DFT results

Crystal, Symmetry, Method, Distance to the next valence band [eV]
Cr2K2HAsO10, No. 145, r²SCAN, 0.00